* rhombohedral Cs4CeY3S8 (R-3m): hybrid DFT (HSE06) calculated band gap 2.67 eV
* monoclinic C16H17NO4 (P21): r²SCAN+rVV10 volume 8.8 Å³/atom
* orthorhombic Co2FeO4 (iron cobaltite) (Imma): r²SCAN+U mean electron effective mass 2.80 m_e
* rhombohedral Gd6SeO12 (R-3): DFT (r2SCAN) energy above hull 21 meV/atom, cohesive energy 6.32 eV/atom, density 7.70 g/cm³
* rhombohedral NiCr2GeO6 (R3): r²SCAN+U Curie temperature 106 K, mean field temperature 149 K, Curie Weiss temperature -5.8 K, magnon bandwidth 40 meV, spin wave stiffness 103 meV Å², exchange stiffness 1.7 pJ/m
* orthorhombic LiTl2CoF6 (Immm): r²SCAN+U hole mass (along a) 1.4 m_e, hole mass (along b) 1.8 m_e, hole mass (along c) 6.8 m_e
* monoclinic MgFe2O4 (magnesium ferrite) (C2/m): r²SCAN+U formation energy -2.01 eV/atom; vs experiment: MgFe2O4 (magnesioferrite, inverse spinel, Fd-3m): formation enthalpy = -1427 kJ/mol (298 K)
* cubic MoFeSb (F-43m): DFT (r2SCAN) electrons per atom (filled shells, Mo 4d) 5.3, band centre from the Fermi level (filled shells, Mo 4d) -3.10 eV, electrons per atom (filled shells, Fe 3d) 7.1, band centre from the Fermi level (filled shells, Fe 3d) -2.50 eV, electrons per atom (filled shells, Sb 5s) 1.5, band centre from the Fermi level (filled shells, Sb 5s) -11.25 eV
* orthorhombic Ba2In3Ge (Pmm2): DFT (r2SCAN) absorption of a small sphere in water (400 to 700 nm) 14 μm²/μm³, absorption of a small sphere in water (700 to 1350 nm) 5.4 μm²/μm³
* tetragonal Ni3Ge (I4/mmm): DFT (r2SCAN) formation energy -0.20 eV/atom; vs experiment: Ni3Ge (Pm-3m): formation enthalpy = -117 kJ/mol
* cubic Fr2NaInCl6 (Fm-3m): r²SCAN+rVV10 shifted to the HSE06 gap refractive index at long wavelengths 1.74, electronic permittivity 3.01, refractive index at 589 nm 1.76, Abbe number 42, onset of direct absorption at 1 per μm 4.78 eV, calculated onset above band gap 0.25 eV
* cubic SrCoP (P213): DFT (r2SCAN) nearest neighbours (Co–P) 2.19 Å, nearest neighbours (Sr–Co) 2.89 Å
* tetragonal YSc2Cu3 (P4/mmm): DFT (r2SCAN) mean Bader charge (Y) 1.48 e, mean Bader charge (Sc) 1.49 e, mean Bader charge (Cu) -1.49 e
* tetragonal YTiAu4 (P4/mmm): DFT (r2SCAN) sizes of spin moments (with spin-orbit coupling, Ti) 0.56 μB
* monoclinic C15H16O3S (Pc): r²SCAN+rVV10 energy above hull 208 meV/atom, cohesive energy 4.86 eV/atom, density 1.47 g/cm³
* orthorhombic CuScSnS3 (Cmc21): DFT (r2SCAN) distance to the next valence band 0.06 eV